Calculated properties

Ge$_{4}$SPoTe$_{2}$ [Fmm2]; HSE06 hybrid DFT; calculated density: 6.061 g cm⁻³; average nearest-neighbor distance: 2.658 angstrom; cell parameter a: 8.182 angstrom; unit-cell parameter b: 11.83 angstrom; lattice parameter c: 8.907 angstrom; ⟨d$_{NN}$⟩ (Po site, 6-fold coordination): 3.051 angstrom
Sr$_{2}$Co$_{2}$In intermetallic [Immm], ferromagnetic (001) sheets with alternating magnetization; r2SCAN meta-GGA; calculated density: 5.355 g cm⁻³; average nearest-neighbor distance: 2.764 angstrom